{"compound": "monoclinic (P21/c) HfO2 with Sr on 6.25% of the cation sites and Nb on 12.5% of the cation sites", "system": "stress-free, one quasi-random Hf26Nb4Sr2O64 cell", "method": "r2SCAN+rVV10", "Born effective charge Z* of Nb (average) [e]": 6.05, "Born effective charge Z* of Hf (average) [e]": 5.20, "Born effective charge Z* of Sr (average) [e]": 2.64, "Born effective charge Z* of O (average) [e]": -2.57}